DFT results

1. VPt3Se4Te4 in P3m1, FM state: vdW-DF2 N(E) within ~0.4 eV of E_F 0.450 states/eV per atom, spin polarisation near the Fermi level 39.06 %, max. atomic spin moment m_s 1.809 Bohr magnetons
2. Zr3Pd2Ni2Bi2As2 in Pm: TASK N(E) within ~0.4 eV of E_F 0.320 states/eV per atom
3. Ta2MoPd9 in P4/mmm: r²SCAN N(E) within ~0.4 eV of E_F 0.636 states/eV per atom, spin polarisation near the Fermi level 40.21 %
4. Mo16AgAu in C2/m: PBEsol N(E) within ~0.4 eV of E_F 0.861 states/eV per atom